1. L10 CoPt (P4/mmm), (201) surface: r2SCAN meta-GGA work function 4.79 eV